First-principles data

Li3PSe2S2 in Fmm2 was studied in r2SCAN+rVV10 (remark: doubtful: it includes the strain energy of another functional's geometry), where its formation energy referenced to the I-42m phases of Li3PS4 and Li3PSe4 equals 4.963 meV per atom.